Calculated properties

| formula | space group | system | theory | lowest zone-centre optic mode frequency (negative when imaginary) [1/cm] |
|---|---|---|---|---|
| CaBiS₃ | No. 12 | using the CaBiSe₃ cell parameters | PET-OMAD-S (machine-learned potential) | -54.39 |